Mn5Co4B2 (I41/amd) by DFT-r2SCAN → magnetic moment per atom 1.76 μB/atom
Sc6Cd2N (Fm-3m) by DFT-r2SCAN (remark: the magnetic order is undecided) → magnetic moment per atom 0.08 μB/atom
ZrNbGa2Al4 (P4mm) by DFT-r2SCAN → magnetic moment per atom 0.00 μB/atom
Tl3Ga5O12 (Cm) by r2SCAN+rVV10 → magnetic moment per atom 0.00 μB/atom
TiRh4Al (I4/mmm) by DFT-r2SCAN → magnetic moment per atom 0.00 μB/atom
Al2VO4 (P4122) by DFT-r2SCAN → magnetic moment per atom 0.00 μB/atom
La2Co3Si5 (Ibam) by DFT-r2SCAN (remark: the magnetic order is undecided) → magnetic moment per atom 0.00 μB/atom
tetragonal double perovskite Ba2YTaO6 by DFT-r2SCAN → magnetic moment per atom 0.00 μB/atom
Hf4Mo2GaC5 (P63/mmc) by DFT-r2SCAN → magnetic moment per atom 0.00 μB/atom
Hf3CN (R3m) by r2SCAN+rVV10 → magnetic moment per atom 0.00 μB/atom
ordered In0.25Al0.75N (Pmn21) by r2SCAN+rVV10 → magnetic moment per atom 0.00 μB/atom
Lu2Zr4Ga3N3 (Cmcm) by DFT-r2SCAN → magnetic moment per atom 0.00 μB/atom